Calculated properties

amorphous SiO2 with a surface OH density of 4.1 nm⁻², band of the bend of OH bonded to Si (mixed with the Si-O stretch of OH bonded to Si; one mode per cell) at the reacting site before the step O-H* + O-Hf(NEtMe)3* → (O)2Hf(NEtMe)2* + HNEtMe (earlier: Hf(NEtMe)4 binds at O-H and loses NEtMe as HNEtMe), cell area 1.5 nm² by r2SCAN+rVV10 (remark: such values missed their lab check in r2SCAN+rVV10; one small patch, and a learned potential made the glass) → harmonic vibrational frequency 1057 cm^-1